Calculated properties

PtTe₂(0001)/AlInAs₂(100) [zincblende (110)] junction; r2SCAN+rVV10 (remark: this method failed a lab check: work of separation); work of separation 0.30 J/m2